{"compound": "α-quartz SiO2(0001) with 9.7 geminal silanols per nm²", "system": "etch step (*O)SiF3 + HCl(g) + NH3(g) → *OH + NH3(g) + SiClF3(g) (HCl breaking the last Si-O back bond, with NH3 as the proton's relay; once the site has reacted with 1 HF), 1.44 nm² cell", "method": "HSE06-D3(BJ)//r²SCAN+rVV10 with a CCSD(T) cluster correction", "remark": "r2SCAN+rVV10 missed its lab check on barriers; a barrierless path may exist; a higher saddle may lie on the way; the saddle covers only a later part of the step; the saddle covers only part of the step", "backward activation energy E_a,b (adsorbed products as reference) [eV]": 0.55}
{"compound": "otherwise clean Ge(001)-2×1, strained by −1.5% in its plane", "system": "reaction BH2* → BH* + H* (decomposition of an adsorbed fragment; the group's H moves to a surface Ge atom that is three or more bonds from its site, and its B atom bonds to a surface Ge atom that is two bonds from its site) at the two atoms of one dimer (Ge-BH2 and Ge-H), 2.48 nm² cell", "method": "RPBE//r²SCAN+rVV10", "remark": "r2SCAN+rVV10 missed its lab check on barriers; a state with two lone dangling bonds may have a lower, spin-polarized form; the surface rearranged as it relaxed", "E_a,rev [eV]": 1.07}